Computed values

Compound; Space group; Method; Result
Co₂ScB₂; I4/mmm, No. 139; r2SCAN; "crystal density 6.07 g/cc; formation energy ΔEcp relative to the most competing phases -14 meV per atom; atomization energy per atom 5.73 eV/atom; N(EF) 0.36 per eV per atom"
WSn₂ZnBa₄O₁₂; P4/mmm, No. 123; r2SCAN; "crystal density 7.34 g/cc; formation energy ΔEcp relative to the most competing phases 40 meV per atom; atomization energy per atom 5.45 eV/atom"